Computed values

Within r2SCAN, AgFeO3 in Pm-3m is found to have a magnetic moment of 0.87 μB per atom.

hexagonal Cs3PbO3I in P6_3/m was studied in HSE06, where its calculated least direct gap equals 3.26 eV.

Within r2SCAN, orthorhombic CaMnSb2 in Pnma is found to have a formation energy of -0.69 eV per atom.

Within r2SCAN, KCaP3O9 in P-6c2 is found to have a magnetic moment of 0.00 μB per atom.